KPd3HgSe2 [R-3m]; DFT (r2SCAN); volume: 25 Å³/atom
TbNi₂Sn₂ [P4/nmm, No. 129]; DFT (r2SCAN); volume: 19 Å³/atom
SrMgSi [Pnma, No. 62]; DFT (r2SCAN); density: 3.07 g/cm³; energy above competing phases: 13 meV/atom; cohesive energy: 3.19 eV/atom
cubic perovskite LaCuO₃; r²SCAN+rVV10; largest atomic moment: 0.67 μB; magnetisation: 0.00 T; lead of parallel spins over the best other order: -52 meV per magnetic atom